Calculated properties

initially bare Mo(100), then modified (added N: 7.6 per nm²), recoil ejection of N from the surface, kick along the outward normal to the N atom, which has 4 N-Mo bonds to the surface and lies 0.03 Å below the highest atom, 0.79 nm² cell at 0 K, one trajectory after a recoil of 7.563 eV
functional: r2SCAN molecular dynamics
rise of the N (at 5.42 fs): 0.54 Å
rise of the N (at 11.67 fs): 1.07 Å
rise of the N (at 18.35 fs): 1.50 Å
rise of the N (at 29.52 fs): 2.02 Å
rise of the N (at 44.87 fs): 2.52 Å
rise of the N (at 64.52 fs): 3.01 Å